1. As2Se3 [P21/m], (100) surface: r2SCAN+D4 IP 5.27 eV
2. GaAlO3 [R3c]: AFQMC on cohesion (with the RPA's size correction) AFQMC atomization energy per atom 5.70 eV atom⁻¹, correlation fraction of the cohesive energy (E<sub>coh</sub>^corr/E<sub>coh</sub>) 34 %
3. La5YGe4 [R3]: DFT (r2SCAN) volume per atom 29.8 A^3/atom
4. monoclinic As5 Nb2 Ti1 [C2/m, monoclinic], spin-unpolarized: r2SCAN+rVV10 volume per atom 18.4 A^3/atom
5. LaAu3Zn5 [P21/m]: DFT (r2SCAN) density 10.64 g/cm3, E<sub>compound</sub> − E<sub>competing</sub> phases 7 meV per atom, atomisation energy per atom 2.85 eV atom⁻¹, total DOS at the Fermi energy 0.41 per eV per atom
6. monoclinic Fe1 In1 O5 Pt1 [Cm, monoclinic]: r2SCAN+U volume per atom 11.2 A^3/atom
7. orthorhombic Fe4 S3 [Pna2<sub>1</sub>, orthorhombic]: r2SCAN+rVV10 volume per atom 17.3 A^3/atom
8. BaFe2GeSe6 [C2/c]: DFT (r2SCAN) theoretical band gap 0.56 eV
9. rhombohedral iron(III) bromide (FeBr<sub>3</sub>) [R-3c, rhombohedral]: r2SCAN+U+rVV10 theoretical smallest direct gap 1.45 eV
10. orthorhombic rubidium hexafluorogermanate (Rb<sub>2</sub>GeF<sub>6</sub>) [Fdd2, orthorhombic]: DFT (r2SCAN) total magnetic moment per atom 0.00 μB per atom
11. trigonal Cu3 O7 Si2 [P-3m1, trigonal]: r2SCAN+U density 3.56 g/cm3
12. rhombohedral As1 Cd1 K4 P1 [R3m, rhombohedral], (11-20) facet: DFT (r2SCAN) surface energy per unit area 0.30 J/m2
13. rhombohedral arsenic tritelluride (As<sub>2</sub>Te<sub>3</sub>) [R3c, rhombohedral]: hybrid DFT (HSE06) theoretical smallest direct gap 1.72 eV; vs experiment: As2Te3 (monoclinic, C2/m): band gap 1.0 eV (0 K)
14. BaCr2RuO6 [C2/m]: r2SCAN+U density 5.14 g/cm3, E<sub>compound</sub> − E<sub>competing</sub> phases 38 meV per atom
15. hexagonal aluminum arsenate (AlAsO<sub>4</sub>) [P-62c, hexagonal], (10-10) facet: r2SCAN+rVV10 IP 8.49 eV
16. monoclinic Ge1 Y7 [C2/m, monoclinic]: PET-OMat, harmonic, on a structure that the potential relaxed and DFT didn't lowest Γ-point optical phonon frequency from a machine-learned potential (negative if imaginary) 35 cm⁻¹, highest Γ-point phonon frequency without LO-TO splitting (machine-learning potential) 163 cm⁻¹, MLIP-predicted frequency of the softest cell-doubling mode (negative for an unstable mode) 18 cm⁻¹, largest imaginary phonon frequency from a machine-learning potential (given as negative, 0 if none) 0 cm⁻¹, MLIP maximum phonon frequency 173 cm⁻¹, average phonon frequency from a machine-learning interatomic potential 105 cm⁻¹
17. orthorhombic Co1 Hf2 O5 [Cmcm, orthorhombic]: r2SCAN+U formation energy -3.18 eV atom⁻¹
18. monoclinic Ca1 Ge1 Mn2 N4 [P2<sub>1</sub>/c, monoclinic]: DFT (r2SCAN) largest local moment 3.44 μ_B, spontaneous magnetization 0.39 T, energy of the lowest non-ferromagnetic order relative to the ferromagnetic state -133 meV per magnetic atom
19. orthorhombic As1 H1 Li4 [Cmc2<sub>1</sub>, orthorhombic]: r2SCAN+rVV10 volume per atom 12.7 A^3/atom
20. tetragonal Si1 Ti2 Zr1 [I4/mmm, tetragonal]: DFT (r2SCAN) theoretical band gap 0.00 eV
21. monoclinic Ir1 O3 V1 [Pm, monoclinic]: r2SCAN+U formation energy -1.72 eV atom⁻¹
22. Gd2UO6 [P-3m1]: DFT (r2SCAN) density 9.09 g/cm3, E<sub>compound</sub> − E<sub>competing</sub> phases 10 meV per atom, atomisation energy per atom 7.06 eV atom⁻¹
23. CoGeNS2 [Pmn21]: r2SCAN+rVV10 theoretical smallest direct gap 0.13 eV
24. MoMnRu6 [P-6m2]: DFT (r2SCAN) largest local moment 3.27 μ_B, spontaneous magnetization 0.14 T, modulus of the electron spin polarization P(E<sub>F</sub>) 6 %, energy of the lowest non-ferromagnetic order relative to the ferromagnetic state 22 meV per magnetic atom